Computed values

| formula | symmetry | case | method | remark | result |
|---|---|---|---|---|---|
| Sr2Si3GeO10 | No. 2 | lattice parameters set to Ca2Si3GeO10 values | HSE06+BSE | - | E_B of the lowest-lying direct exciton 0.963 eV; n at 589 nm including e–h interaction 1.863 |
| Ag2SiS3 | No. 15 | - | AM05 | doubtful: it includes the strain energy of another functional's geometry | formation energy per atom -0.25 eV atom⁻¹ |
| CdCl2-type MgCl2 | - | - | rVV10 | without LO-TO splitting | highest phonon wavenumber at q = 0 (without LO–TO splitting) 334 cm-1 |
| Sr2AlNbO6 | Fm-3m | -0.8% uniaxial strain along [110] | hybrid DFT (HSE06) | - | theoretical minimum direct energy gap 4.478 eV |
| MoGaAs | No. 129 | - | DFT (PBEsol) | - | formation energy per atom -0.29 eV atom⁻¹ |
| Ga2Te5 | No. 87 | +2.4% biaxial strain parallel to (001) | DFT (PBEsol) | - | E(ε) − E(0) 3.831 meV/atom; average in-plane stress (tensile positive) 0.909 GPa |
| MgIrZn2 | I4/mmm | - | DFT (r2SCAN) | - | (ρλ)_ab 11.14 10⁻¹⁶ Ω m²; (ρλ)_c 10.43 10⁻¹⁶ Ω m² |
| PtAl | Pm-3m | on the lattice of PtCu | hybrid DFT (HSE06) | without LO-TO splitting | highest phonon wavenumber at q = 0 (without LO–TO splitting) 263 cm-1 |